Calculations on P incorporated on the As sublattice (P_As) in indium(III) arsenide (InAs) (substitution level 1/16) with DFT-PBE yield a substitution energy of 0.0 eV. With DFT-r2SCAN, we obtain for Bi incorporated on the Sn sublattice (Bi_Sn) (next to 1 Ge and 3 Si) in Sn₂GeSi (R3m) (substitution level 1/14) (remark: doubtful: it includes the strain energy of another functional's geometry) a substitution energy of 0.9 eV.